DFT results

| Compound | Symmetry | Method | Elastic shear modulus [GPa] | Tensile modulus [GPa] | ν | ρ [g/cm³] | Modulus of hydrostatic compression [GPa] | Universal anisotropy index A^U |
|---|---|---|---|---|---|---|---|---|
| C2H6Ag2N12 | C2/c | r2SCAN+rVV10 | 8.1 | 22.2 | 0.36 | 3.10 | 23.9 | 4.1 |